Computed values

* YRhGa3Ge (Cmcm): r²SCAN volume 17.8 Å³/atom
* Ta2Fe3Ge (R-3m): r²SCAN volume 13.7 Å³/atom